r2SCAN+rVV10 predicts that a free-standing (100) film of 6 cation layers cut from antipolar orthorhombic (Pbca) Hf0.5Zr0.5O2 (indexed on a 10.0 × 5.2 × 5.1 Å cell, Hf and Zr in alternate planes, with 1 NH3 taken up on each face per 27 Å² cell) (remark: not checked against measurements; sensitive to the arrangement of H) has an abs(E_vac(top face) − E_vac(bottom face)) of 0.02 eV.